Computed values

yttrium magnesium germanide (Y2MgGe2) (No. 127) by r2SCAN → shear modulus of elasticity 61 GPa, elastic modulus (E) 146 GPa
EuBi2O4I (P4/mmm) by PBE → site magnetic moment (max.) 6.03 μ_B, magnetisation μ_0M 0.00 T, magnetic energy difference ΔE = E_other − E_FM (lowest-energy other order) -5 meV per magnetic atom
Eu4Bi3 (I-43d) by r²SCAN+rVV10 (remark: the magnetic order is undecided) → net magnetic moment μ 3.87 μB/atom
CuSe2Br (No. 14) by HSE06 with spin-orbit coupling → E_g,dir − E_g (HSE06+SOC) 0.03 eV, decrease in the HSE06 bandgap on including SOC 0.03 eV
lithium osmium molybdenum oxide (LiOsMoO6) (No. 113) by r2SCAN → density 6.64 g/cm^3, cohesive energy 5.38 eV/atom
sodium copper manganese chloride (Na2Cu2Mn2Cl11) (No. 2) by r²SCAN+U → ΔE_f -1.28 eV/atom
Tl2PoSe4 (No. 26) by r²SCAN+rVV10 → density 7.40 g/cm^3, E_compound − E_competing phases 21 meV per atom, cohesive energy 2.81 eV/atom
cesium zinc indium telluride (CsZn2InTe4) (No. 3) by HSE06 → calculated minimum direct band gap 1.74 eV
PdSO4 (No. 15) by r²SCAN+U → density 3.95 g/cm^3, E_compound − E_competing phases -43 meV per atom
cesium calcium yttrium bromide (Cs2CaYBr6) (No. 187) by r²SCAN+rVV10 → density 4.10 g/cm^3, E_compound − E_competing phases 43 meV per atom, cohesive energy 3.80 eV/atom
matlockite-type BaIF (P4/nmm) by HSE06 → calculated band-gap energy 4.99 eV
intermetallic LiYPb (No. 186) by r2SCAN → ΔE_f -0.67 eV/atom